DFT results

formula; symmetry; system; experiment; theory; remark; result
GaS; P6₃mc; -; GaS (P63/mmc): band gap 2.5 eV; LDA; -; computed band-gap energy 1.40 eV
anti-NiAs-type NbN; -; biaxial ε_∥ = +1.6%, (0001) plane; -; PBEsol; -; ε_⊥ (normal to the (0001) plane) -0.866 %
CaMgNH; I-4m2; on the lattice of CaMgNF; -; PBE; -; directionally averaged hole effective mass (harmonic mean) 1.131 mₑ
Ga₂NP; R3m; keeping the Al₂NP lattice; -; PBEsol; doubtful: the result may have an error that comes from the set-up or the analysis; average Ga-site bond length (first coordination sphere) 2.033 Å
Ir₂Pt₂GeSi₃; Pm; -; -; PBE; -; DOS within ~0.2 eV of E_F 0.152 states/eV per atom
VCrSb₂; P-3m1; -; -; PET-OMat-S (machine-learned potential); -; enthalpy of formation 0.07 eV per atom
Pb2SSe; R-3m; -; -; PBE; -; wavenumber of the lowest-lying optical phonon at the Brillouin zone centre (negative if imaginary) 34.61 cm^-1
L10 NiFe; P4/mmm; -2% biaxial strain in the (001) plane; -; SevenNet-l3i5 (machine-learned potential); without LO-TO splitting; highest Γ-point phonon frequency 230 cm^-1